- ZrSi4GeN8 in #82: GFN1-xTB (tight binding) (remark: doubtful: the cell and its end members may not have kept one structure) excess enthalpy over a mechanical mixture of I-42d Si2GeN4 and I-42d ZrSi2N4 -177.0 meV atom⁻¹